Calculated properties

When Hf2CAs (P63/mmc) is calculated with LAK, the heat of formation is -1.01 eV atom⁻¹.
When Ca6Si2SO (C2/m) is calculated with HSE06, the heat of formation is -1.24 eV atom⁻¹.
We ran SevenNet-l3i5+D3(BJ) (machine-learned potential) on BS (Fmm2) and found that its heat of formation is -0.53 eV atom⁻¹.
We ran RPA@r2SCAN on PtPdNi2Si2 (P4mm) and found that its heat of formation is -0.59 eV atom⁻¹.
We ran AM05 on SrSb2Sc2O7 (R32) (remark: doubtful: it includes the strain energy of another functional's geometry) and found that its heat of formation is -2.39 eV atom⁻¹.
When AgGa4AlSe8 (P-42m) is calculated with r²SCAN, the heat of formation is -0.70 eV atom⁻¹.
When CaMgSi3 (Pmn21) is calculated with PET-OMAD-S (machine-learned potential), the heat of formation is -0.11 eV atom⁻¹.
We ran HSE06 on Hf4ZnN2S (P-6m2) (remark: doubtful: it includes the strain energy of another functional's geometry) and found that its heat of formation is -1.29 eV atom⁻¹.
We ran vdW-DF2 on B4N3P (Cm) and found that its heat of formation is -0.54 eV atom⁻¹.
We ran rVV10 on Au2RuBr6 (R-3) (remark: doubtful) and found that its heat of formation is -0.38 eV atom⁻¹.
We ran r²SCAN on La2AuZnSi2 (P-6m2) and found that its heat of formation is -0.82 eV atom⁻¹.
We ran HSE06 on RbNaBr2 (R-3m) and found that its heat of formation is -1.81 eV atom⁻¹.
We ran HSE06 on Ruddlesden–Popper Sr3Ti2O7 (I4/mmm) and found that its heat of formation is -3.26 eV atom⁻¹.
When Ag8Ga (I4/mmm) is calculated with LDA (remark: doubtful: it includes the strain energy of another functional's geometry), the heat of formation is 0.01 eV atom⁻¹.
In the lab, SrO2 (I4/mmm) shows a formation enthalpy of -633.4 kJ/mol (298 K). We ran r²SCAN on SrO2 (strontium peroxide) (Pa-3) and found that its heat of formation is -1.99 eV atom⁻¹.
We ran PBEsol on AlInSSe2 (Cc) and found that its heat of formation is -0.69 eV atom⁻¹.
We ran r2SCAN+rVV10 on Ba4Cd2Sb3P (Cm) and found that its heat of formation is -1.05 eV atom⁻¹.
When tetragonal scheelite BVO is calculated with LDA, the heat of formation is -2.13 eV atom⁻¹.
When Pb5SnS6 (C2/m) is calculated with WC, the heat of formation is -0.63 eV atom⁻¹.
When CaNiN (P42/mmc) is calculated with PBEsol, the heat of formation is -0.75 eV atom⁻¹.
When HgMn3S2Te2 (Cm) is calculated with PBEsol, the heat of formation is -0.22 eV atom⁻¹.
We ran r2SCAN+rVV10 on CaGeSeO6 (P312) and found that its heat of formation is -1.80 eV atom⁻¹.
When Al2Ge2O7 (C2/m) is calculated with SevenNet-l3i5 (machine-learned potential), the heat of formation is -2.17 eV atom⁻¹.
When Sn2PtSe6 (P-31m) is calculated with rVV10, the heat of formation is -0.35 eV atom⁻¹.
We ran PBEsol on ScNiAl2 (Cmcm) and found that its heat of formation is -0.67 eV atom⁻¹.
When RbLiMgTe2 (I-4m2) is calculated with PBEsol+D3(BJ) (remark: doubtful: it includes the strain energy of another functional's geometry), the heat of formation is -1.01 eV atom⁻¹.
We ran PBEsol on AgZn2InS4 (I-42m) and found that its heat of formation is -0.62 eV atom⁻¹.
When Ni2GaAl (P63/mmc) is calculated with SCAN (remark: doubtful: it includes the strain energy of another functional's geometry), the heat of formation is -0.53 eV atom⁻¹.
When PbZnSe2 (Cm) is calculated with HSE06, the heat of formation is -0.61 eV atom⁻¹.
We ran rSCAN on Ga2PbBr6 (R3) (remark: doubtful: it includes the strain energy of another functional's geometry) and found that its heat of formation is -1.07 eV atom⁻¹.
We ran r²SCAN on InGa2AlSbAs3 (Amm2) and found that its heat of formation is -0.35 eV atom⁻¹.
When Ca2TiSnO6 (Fm-3m) is calculated with PBEsol, the heat of formation is -2.67 eV atom⁻¹.